{"compound": "ordered Mg0.5Zn0.5Se", "space_group": "No. 115", "system": "Be substituting for Mg (BeMg), ordered phase of the alloy", "method": "r2SCAN+rVV10", "Bader charge of the Be atom in charge state 0 [e]": 1.65}